{"compound": "a free-standing (-111) film of 5 cation layers cut from monoclinic (P21/c) HfO2", "system": "with 1 × (O added as a peroxide) on each face per 44 Å² cell", "method": "r2SCAN+rVV10", "remark": "not checked against measurements; the k-mesh can miss a band edge", "ionisation potential averaged over the two faces [eV]": 7.26, "EA (average of both surfaces) [eV]": 3.19, "computed energy gap (counting any surface states) [eV]": 4.1}